SbIn in C2/m
functional: WC
mean density of states in a window of roughly ±0.2 eV centred on EF: 0.519 states/eV per atom
mean magnitude of the group velocity on the Fermi surface: 11.70 10⁵ m/s